Crystal, Space group, Method, Calculated band gap [eV]
SnScLa2N, #123, HSE06, 0.00